1. scheelite-type AgReO$_4$: G0W0 with spin-orbit coupling calculated band gap E$_g$ 3.7 eV
2. rhombohedral PN$_2$H in R3: DFT-HSE06 calculated band gap E$_g$ 6.8 eV
3. K2Sc2As2O7 in P-3m1: DFT-HSE06 calculated band gap E$_g$ 5.3 eV
4. orthorhombic TiTaH$_4$ in Pmmn: DFT-r2SCAN calculated band gap E$_g$ 0.0 eV
5. NaTaO3 in R3c: evGW0 calculated band gap E$_g$ 5.1 eV; vs experimental value: NaTaO3 (phase not stated): band gap = 4.0 eV (powder, NiO-loaded photocatalyst)
6. trigonal Mg$_3$Ga$_4$S$_9$ in P-3m1: r2SCAN+rVV10 calculated band gap E$_g$ 1.7 eV
7. monoclinic Ru$_2$TaGe in C2/m: DFT-r2SCAN calculated band gap E$_g$ 0.0 eV
8. orthorhombic ZrO(CO$_3$) in Amm2: r2SCAN+rVV10 calculated band gap E$_g$ 3.6 eV